IrLa2MgO6 (space group P21/c, monoclinic) | r²SCAN | formation energy per atom -2.77 eV atom⁻¹
B32CsN8O8Ti28 (space group P3m1, trigonal) | r2SCAN+rVV10 | formation energy per atom -1.61 eV atom⁻¹
Ag6BiCO11 (space group Imm2, orthorhombic) | r2SCAN+rVV10 | formation energy per atom -0.53 eV atom⁻¹
MoSi2 (space group Pnma, orthorhombic) | r²SCAN | formation energy per atom -0.46 eV atom⁻¹ [measured: MoSi2 (tetragonal, I4/mmm): formation enthalpy -131.8 kJ/mol, or -0.4553 eV/atom (298 K)]
As3CsSi25 (space group P3m1, trigonal) | r²SCAN | formation energy per atom 0.00 eV atom⁻¹
PdPt5 (space group P4/mmm, tetragonal) | r²SCAN | formation energy per atom -0.01 eV atom⁻¹
CsScSe2 (space group P63/mmc, hexagonal) | HSE06 | formation energy per atom -1.77 eV atom⁻¹
Au2Ga6Ni (space group P-3m1, trigonal) | r²SCAN | formation energy per atom -0.25 eV atom⁻¹
B7BrCu16In8PbSe31 (space group P1, triclinic) | r2SCANh | formation energy per atom -0.39 eV atom⁻¹
BeCN2Si2 (space group Cm, monoclinic) | HSE06 | formation energy per atom -0.92 eV atom⁻¹
AgBO5SiZn (space group I-4, tetragonal) | r²SCAN | formation energy per atom -2.04 eV atom⁻¹
Ni7Pd2 (space group Immm, orthorhombic) | r²SCAN | formation energy per atom 0.04 eV atom⁻¹